HSE06 ΔSCF on r2SCAN geometries gives substitutional Ag on the Ga site in monoclinic IGZO in P2/m (Ga and Zn ordered in rows, charge 0, atom: O with 1 Ag at 1.99 Å and 3 In at 2.23 to 2.26 Å, 2.0 Å from the defect) (remark: such values missed their lab check) a core-level O 1s binding-energy shift (relative to the same site in the perfect crystal) of 0.30 eV and a core-level O 1s binding-energy shift (relative to the mean over O's sites in the perfect crystal) of 0.20 eV.
transition-state theory on rev-vdW-DF2//r2SCAN+rVV10 gives the reaction O-H* + B2H6 → O-B2H5* + H2 on dried amorphous SiO2, with strained, exposed Si and 1.4 free OH per nm² (1.45 nm² cell, gas at 10 Pa) (remark: this method missed its lab check on sticking probabilities; one patch of a glass that a learned potential made; other bonds change too; the slab has a lower form; with estimated vibrations) a log10 of the net rate per site in s⁻¹, ignoring competing reactions (150 °C) of -8.1, a log10 of the net rate per site in s⁻¹, ignoring competing reactions (250 °C) of -6.3, a log10 of the net rate per site in s⁻¹, ignoring competing reactions (350 °C) of -5.1 and a log10 of the net rate per site in s⁻¹, ignoring competing reactions (450 °C) of -4.2.